First-principles data

Q: What does r²SCAN+rVV10 give for HgAlPSe (space group Pca2<sub>1</sub>)?
A: The total magnetic moment per atom is 0.00 Bohr magnetons per atom.

Q: What does r²SCAN+U give for Pb<sub>2</sub>NiF<sub>6</sub> (space group I4/mmm)?
A: The total magnetic moment per atom is 0.00 Bohr magnetons per atom.

Task: estimate the r2SCAN result for NaYIr<sub>4</sub>Si<sub>4</sub> (space group P4/mmm).
Answer: total magnetic moment per atom 0.00 Bohr magnetons per atom

Q: What does r2SCAN give for Mg<sub>3</sub>Si<sub>8</sub>O<sub>19</sub> (space group C2/c)?
A: The total magnetic moment per atom is 0.00 Bohr magnetons per atom.

Task: estimate the r2SCAN result for Co<sub>3</sub>Ga<sub>4</sub> (space group Amm2).
Answer: total magnetic moment per atom 0.00 Bohr magnetons per atom

Task: estimate the r2SCAN result for Zn<sub>15</sub>Co<sub>16</sub>TiS<sub>32</sub> (space group P-4).
Answer: total magnetic moment per atom 0.03 Bohr magnetons per atom

Task: estimate the r2SCAN result for La<sub>9</sub>B<sub>3</sub>C<sub>6</sub>I<sub>5</sub> (space group Pmmn).
Answer: total magnetic moment per atom 0.00 Bohr magnetons per atom

Task: estimate the SCAN result for ordered Sr<sub>1.5</sub>Ca<sub>0.5</sub>Nb<sub>2</sub>SiO<sub>7</sub> (space group P2<sub>1</sub>).
Answer: total magnetic moment per atom 0.00 Bohr magnetons per atom

Task: estimate the PBEsol result for Ti<sub>12</sub>Al<sub>7</sub>Si<sub>17</sub> (space group Amm2).
Answer: total magnetic moment per atom 0.00 Bohr magnetons per atom

Task: estimate the r2SCAN result for Ca<sub>2</sub>LaMoO<sub>5</sub>N (space group P2<sub>1</sub>).
Answer: total magnetic moment per atom 0.00 Bohr magnetons per atom

Q: What does r²SCAN+rVV10 give for KCu2PSe4 (space group P3121)?
A: The total magnetic moment per atom is 0.00 Bohr magnetons per atom.

Q: What does r²SCAN+U give for Ti2V2O7 (space group C2/m)?
A: The total magnetic moment per atom is 0.00 Bohr magnetons per atom.

Q: What does r2SCAN give for Ca<sub>4</sub>Tc<sub>5</sub>O<sub>20</sub> (space group I4<sub>1</sub>/a) (remark: the magnetic order is undecided)?
A: The total magnetic moment per atom is 0.10 Bohr magnetons per atom.

Task: estimate the r2SCAN result for BaSrPtGaO<sub>2</sub> (space group P4/nmm).
Answer: total magnetic moment per atom 0.00 Bohr magnetons per atom

Task: estimate the r²SCAN+rVV10 result for GaTeI (space group Pnma).
Answer: total magnetic moment per atom 0.00 Bohr magnetons per atom

Q: What does r2SCAN give for Fe4CoGa4 (space group I4/mmm)?
A: The total magnetic moment per atom is 1.28 Bohr magnetons per atom.